{"formula": "reaction Ni(CH2CHCH)(Cp)* → Ni(Cp)* + CH2CHCH* on Si-terminated NiSi2(111)", "xc": "harmonic transition-state theory on rev-vdW-DF2", "remark": "this method missed its lab check on barriers; DFT didn't follow the whole path", "log10 kf(200 °C) in s⁻¹": 11.1, "log10 kf(300 °C) in s⁻¹": 11.4, "log10 kf(400 °C) in s⁻¹": 11.7, "log10 kb (s⁻¹ per site, unit coverages) at 300 °C": 5.9}
{"formula": "Pbcn Hf₀.₅Zr₀.₅O₂ (100) slab in vacuum (8 cation layers)", "case": "indexed on a 4.9 × 5.7 × 5.2 Å cell, Hf and Zr in alternate planes, bare", "xc": "r2SCAN+rVV10", "remark": "not checked against measurements", "surface stress along the 5.21 Å cell edge (tensile positive) [N/m]": -3.58, "surface stress perpendicular to the 5.21 Å cell edge (tensile positive) [N/m]": -0.53, "magnitude of the surface stress fxy (x along the 5.21 Å cell edge) [N/m]": 0.23}
{"formula": "C", "sg": "Fd-3m, #227", "case": "substitutional Ba dopant (Ba_C)", "xc": "DD-RSH-CAM", "most positive thermodynamically stable charge state [e]": 2, "lower end of the stable charge-state range [e]": -2}
{"formula": "vacant Ge site near the interface between a pseudomorphic Si₀.₇₅Ge₀.₂₅ layer and its Si(001) substrate", "case": "0.7 Å into the Si0.75Ge0.25 from interface 1, at a site bonded to 4 Si", "xc": "HISS", "remark": "one site in one model; a nearby site is lower; a lower state of another sort isn't counted; the same calculation in HSE06 missed its lab check", "U_eff (q = +1) [eV]": 0.13}